First-principles data

Crystal & Space group & Functional & Result \\
\hline
Mg2Ag4Zn3 & C2/m & r²SCAN & imaginary dielectric function ε2 (interband only) at 0.5 eV 70; imaginary dielectric function ε2 (interband only) at 0.75 eV 31; imaginary dielectric function ε2 (interband only) at 1 eV 14; imaginary dielectric function ε2 (interband only) at 1.25 eV 8.8; imaginary dielectric function ε2 (interband only) at 1.5 eV 7.9; imaginary dielectric function ε2 (interband only) at 2 eV 10 \\
Zr3Al4C6 & R-3m & r²SCAN & imaginary dielectric function ε2 (interband only) at 3 eV 6.9; imaginary dielectric function ε2 (interband only) at 5 eV 7.0 \\
Hf2Ir & I4/mcm & r²SCAN & imaginary dielectric function ε2 (interband only) at 0.5 eV 47; imaginary dielectric function ε2 (interband only) at 0.75 eV 61; imaginary dielectric function ε2 (interband only) at 1 eV 47; imaginary dielectric function ε2 (interband only) at 1.25 eV 36; imaginary dielectric function ε2 (interband only) at 1.5 eV 23; imaginary dielectric function ε2 (interband only) at 2 eV 16 \\
Ba2MgSn7 & P-4m2 & r²SCAN & imaginary dielectric function ε2 (interband only) at 3 eV 15; imaginary dielectric function ε2 (interband only) at 5 eV 4.9 \\